Crystal  System  Method  Remark  Result
Si0.5Ge0.5(100)-(2×1), with one H on each dimer atom  etch step (*Ge)(*Si)SiF2 + HF(g) → (*Si)SiF3 + *GeH (HF breaking the Si-Ge back bond; once the site has reacted with 1 HF), at a site where one Si atom starts bonded to F at 1.60, F at 1.60, Si at 2.35, Ge at 2.38 Å, 1.22 nm² cell  HSE06-D3(BJ)//r²SCAN+rVV10  not checked against measurements; one random arrangement of the alloy  pre-reaction adsorption energy, negative for a bound state -0.14 eV; energy change from the separated reactants to the product -0.89 eV
F-covered α-cristobalite SiO2(101), 4.9 F per nm²  ligand transfer F* + AlCl2(CH3) → Cl* + AlFCl(CH3), which hands Cl to a top Si atom (originally bonded to 3 O and 1 F), A = 1.63 nm² per surface cell  RPBE//r²SCAN+rVV10  not checked against measurements  pre-reaction adsorption energy, negative for a bound state 0.08 eV; overall reaction energy, separated reactants to separated products 0.29 eV; energy of reaction from the isolated reactants to the adsorbed products, without desorption 1.09 eV; desorption energy (E_des) of the gas-phase product -0.79 eV
F-Si(110) surface with each top Si atom singly terminated  etch step (*Si)(*SiF)2SiF + HF(g) → (*Si)(*SiF)SiF2 + *SiHF (HF breaking the Si-Si chain bond), 1.25 nm² slab model  r²SCAN+rVV10  not checked against measurements  pre-reaction adsorption energy (negative = favorable) -0.29 eV; E_rxn (product minus isolated reactants) -0.39 eV